| Formula | Symmetry | System | Method | Remark | Result |
|---|---|---|---|---|---|
| 3C-SiC | F-43m | B on Si's site next to C on Si's site, 3C polytype, charge 0, Cs symmetry | DFT-r2SCAN | - | length of the defect's shortest C-C bond 1.578 Å; mean B–C distance (defect B to 3 C neighbours) 1.649 Å; net integrated spin magnetization 1 μB |
| clean Ta(110) | - | C atom (in C4F2; bonded to C, and to 4 Ta of the surface) of reacted hexafluorobutadiene (split into 4 × F (on Ta) and C4F2 (on Ta)), coverage 0.81 per nm² | r2SCAN+rVV10 | other products may be lower | length of the C–C bond 1.39 Å; minimum adsorbate–substrate bond length d(C–Ta) 2.07 Å; longest adsorbate–surface C–Ta bond 2.63 Å; height above the topmost non-hydrogen atom of the adsorbate-free surface 1.3 Å |
| 2H-molybdenum disulphide | - | C_{S}–C_{S} center, 2H polytype, at the measured lattice, charge -2, D3h symmetry | DFT-PBEsol | - | bond length r(C–C) in the defect center 1.635 Å |
| beta-Si3N4 (0001) (clean surface) | - | C atom (in C2F2; bonded to C and F, and to Si of the surface) of reacted hexafluorobutadiene (split into C2F3 (on N and Si), C2F2 (on N and Si) and F (on Si)), coverage 0.67 per nm² | r2SCAN+rVV10 | the surface is metastable, as it has a lower form; other products may be lower | length of the C–C bond 1.35 Å; d_C-F 1.35 Å; length of the C-Si bond to the substrate 1.83 Å; height above the topmost non-hydrogen atom of the adsorbate-free surface 1.1 Å |